Calculated properties

- Ru(10-10) with 6.5 Cl per nm² on its terrace, etch step *RuOCl + *Cl → RuOCl2(g) (the Ru is an adatom, and takes Cl from the terrace), 0.92 nm² cell: r²SCAN+rVV10 (remark: r2SCAN+rVV10's magnetism here may be an artefact; the open-shell product is less sure) ZPE correction to the reaction energy toward the non-interacting products -0.06 eV
- NbN (P-6m2), Sb diffusion via vacancies, on the Nb sublattice, in a pair with one Nb vacancy: RPBE on r²SCAN geometries (remark: not checked against measurements) impurity–vacancy binding energy (positive if attractive) 0.28 eV
- clean θ-TaN(0001) slab terminated in Ta, ordered monolayer of the amine C12H27N (R-NH2 → RNH2*, R = dodecyl), 3.84 × 10¹⁴ molecules/cm², 2 per cell: rev-vdW-DF2 (remark: not checked against measurements) φ (uncoated substrate) 5.30 eV
- OH-terminated α-cristobalite SiO2(101) with 4.9 single Si-OH groups per nm², band of the O-H stretch of weakly hydrogen-bonded OH bonded to Si (one mode per cell) at the reacting site after the step O-Hf(OMe)3* + H2S → O-Hf(OMe)2(SH)* + MeOH (earlier: Hf(OMe)4 monomer binds at O-H and loses OMe as MeOH), cell area 1.6 nm²: rev-vdW-DF2 (remark: such values missed their lab check in r2SCAN+rVV10; the product may have lower forms) ω_harm 3506 cm⁻¹
- 4H-SiC (P63mc), complex of a C-on-Si antisite defect and Ti incorporated on the Si sublattice (C_{Si}–Ti_{Si}), 4H structure, charge state 0, at the silicon site coordinated by 4 carbon atoms at 1.88 to 1.89 Å: DFT-r2SCAN (remark: such values missed their lab check) C 1s XPS binding energy shift from the pristine host (initial-state approximation, one atom 1.0 Å away from the defect center) 0.36 eV, C 1s XPS binding energy shift from the pristine host (initial-state approximation, one atom 1.5 Å away from the defect center) 3.56 eV, C 1s XPS binding energy shift from the pristine host (initial-state approximation, one atom 2.2 Å away from the defect center) 0.83 eV, C 1s XPS binding energy shift from the pristine host (initial-state approximation, one atom 2.3 Å away from the defect center) 0.77 eV, C 1s XPS binding energy shift from the pristine host (initial-state approximation, one atom 2.5 Å away from the defect center) -0.29 eV, C 1s XPS binding energy shift from the pristine host (initial-state approximation, one atom 2.6 Å away from the defect center) -0.33 eV
- RhAl (Pm-3m), Br migration by the interstitial mechanism, at the highest saddle for diffusion in three dimensions, Br next to 4 Al and 2 Rh: DFT-r2SCAN shortest bromine-aluminum distance 2.17 Å, shortest bromine-rhodium distance 2.23 Å, distance from Br to the nearest ideal Al lattice site 1.54 Å, jump length of Br 1.52 Å
- hydroxylated (-111) facet of m-HfO2 bearing 2.3 terminal and 2.3 bridging OH groups plus 2.3 adsorbed H2O per nm², S atom (bonded to H and C, and to Hf of the surface) of intact adsorbed EtSH, surface coverage 0.76 nm⁻²: r²SCAN ΔSCF on r²SCAN+rVV10 geometries (remark: not checked against measurements) binding-energy shift ΔEb of the S 2p3/2 photoelectron peak from that of S bound to H and C in gas-phase EtSH -0.46 eV, initial-state part of the S 2p3/2 shift (relative to S bonded to H and C in gaseous EtSH) 1.08 eV, final-state (screening) part of the S 2p3/2 shift (relative to S bonded to H and C in gaseous EtSH) -1.54 eV
- V_P close to the coherent In0.5Ga0.5P/GaAs(001) heterointerface, In0.5Ga0.5P strained to GaAs, z = 0.7 Å into In0.5Ga0.5P, with z = 0 at interface 1, site surrounded by 3 Ga and 1 In nearest neighbours: HISS (remark: one site in one model; the same calculation in HSE06 missed its lab check) energy of the +1/0 transition level relative to the valence-band edge of GaAs 0.90 eV
- bixbyite-structured In2O3 (111) surface without adsorbates, etch step *InF + HF(g) → *InF-F + H (on 1 O) (HF splitting its H-F bond; once the site has reacted with 1 HF), 1.78 nm² surface cell: r²SCAN+rVV10 vacuum-aligned HOMO level of the starting slab -6.40 eV, energy of the lowest unoccupied state of the initial slab, referenced to vacuum -5.01 eV, change in outward dipole moment per cell from the initial surface to the adsorbed products -0.26 e Å
- the gas-phase reaction MoOCl4 + Si(OH)(CH3)(OSiH3)2 → Mo(OSi(CH3)(OSiH3)2)(OH)Cl4, second reactant: a molecular model of a silanol beside a methyl; surface modeled: a low-k organosilicate: ωB97X-D3(BJ) interatomic distance of the former H–O bond in the product 4.11 Å
- metathesis reaction WHCl4 + SiH4 → WH2Cl3 + SiH3Cl in the gas phase: transition-state theory with Eckart tunneling on ωB97M-V//ωB97X-D3(BJ) (ωB97X-V for some structures) (remark: not checked against measurements; strong spin-orbit coupling is left out) base-10 logarithm of the high-pressure-limit probability of reaction per collision at 100 °C -10.5, base-10 logarithm of the high-pressure-limit probability of reaction per collision at 200 °C -9.2, base-10 logarithm of the high-pressure-limit probability of reaction per collision at 300 °C -8.4, base-10 logarithm of the high-pressure-limit probability of reaction per collision at 400 °C -7.8
- Ge(111) covered by 1 ML H (one per top Ge atom), 1.25 nm² surface cell: HSE06//r²SCAN+rVV10 vacuum-referenced VBM of the slab's upper half -4.70 eV, lowest empty level of the top half of the slab, measured from vacuum -3.52 eV